| crystal | case | functional | remark | result |
|---|---|---|---|---|
| loss of one H atom from adsorbed CH₃CHCH₂ to the Rh(100) surface, leaving CH₃CHCH* and H* | - | harmonic transition-state theory on rev-vdW-DF2 | this method missed its lab check on barriers | log10(kf/s⁻¹) at 200 °C 10.5; log10(kf/s⁻¹) at 300 °C 10.9; log10(kf/s⁻¹) at 400 °C 11.2; log10 of the reverse rate constant in s⁻¹ at 300 °C, per site at unit coverages 8.2; reactive sticking coefficient at 300 °C (log10) 0.0 |
| the reaction Sc(cyclo[CCHCHCHCH])CpCl* → ScCpCl* + cyclo[CCHCHCHCH]* on Al/Sc-terminated Al3Sc(111) | - | harmonic transition-state theory on optB88-vdW//rev-vdW-DF2 | the same calculation in rev-vdW-DF2 missed its lab check on barriers; an adsorbate's ring lies on the surface, and has nearly left its metal | log10(kf/s⁻¹) at 200 °C 5.8; log10(kf/s⁻¹) at 300 °C 7.0; log10(kf/s⁻¹) at 400 °C 7.9 |
| the reaction Ir(C2H4)2(acac)* → Ir(CH3C(O)CHC(CH2)O)(C2H4)2* + H* on Ir(100) | acac: acetylacetonate | harmonic transition-state theory on rev-vdW-DF2 | this method missed its lab check on barriers; it probably has a faster way to split | log10(kf/s⁻¹) at 200 °C 8.0; log10(kf/s⁻¹) at 300 °C 8.9; log10(kf/s⁻¹) at 400 °C 9.5; reactive sticking coefficient at 300 °C (log10) 0.0 |
| bond-breaking step that turns adsorbed CH₃CC into adsorbed CH₂CC plus hydrogen adatom on Si/Ti-terminated Ti₅Si₃(0001) | - | harmonic transition-state theory on optB88-vdW//rev-vdW-DF2 | the same calculation in rev-vdW-DF2 missed its lab check on barriers; the program warned about an electronic state | log10(kf/s⁻¹) at 200 °C -1.7; log10(kf/s⁻¹) at 300 °C 0.8; log10(kf/s⁻¹) at 400 °C 2.5; log10 of the reverse rate constant in s⁻¹ at 300 °C, per site at unit coverages -1.1 |